We ran r2SCAN on HSE06 geometries on Ni on Si's site in 4H-SiC (P63mc) (4H polytype, charge -2, spin 1, on the hexagonal site of Si, about C3v symmetry, nucleus: C with 3 Si at 1.82 to 1.83 Å and 1 Ni at 2.02 Å, 2.02 Å from the atom with the most spin, mean of 3 alike) (remark: in a test radical the isotropic part was over 25% off the all-electron value) and found that its isotropic ¹³C hyperfine coupling constant is 15.0 MHz and its b(¹³C) (where A∥ = a + 2b) is 5.59 MHz.
When the nitrogen–vacancy centre in cubic diamond (C) (charge -1, spin 1, about C3v symmetry, nucleus: C with 4 C at 1.50 to 1.56 Å, 1.5 Å from the atom with the most spin, mean of 6 alike) is calculated with PBEsol on HSE06 geometries, the isotropic ¹³C hyperfine coupling constant is -5.10 MHz, the b(¹³C) (where A∥ = a + 2b) is 1.06 MHz and the integrated spin magnetization in the atom's Voronoi volume is 0.009 electrons.